DFT results

S-site Br in Cd3BeS4 [I-42m, #121] was studied in derived from HSE06, and from a hydrogen-like model (on r2SCAN's band mass), and from the study of a defect (r2SCAN, against HSE06's band edges), where its formation energy ΔE_f of the ionised Br impurity at E_F = E_C equals 1.35 eV.